[optB88-vdW//rev-vdW-DF2] splitting of SiF₂CH₃* into co-products CH₃* and SiF₂* on the (0001) face of ruthenium (remark: not checked against measurements): reaction energy with each species adsorbed separately = -0.19 eV
[r2SCAN+rVV10] bare Mo(110), reaction MoO2Cl2 → MoOCl* + O* + Cl* (in which further bonds part too), 1.12 nm² cell (remark: not checked against measurements; other bonds change too): reaction energy to the adsorbed products, relative to the separated reactants = -6.15 eV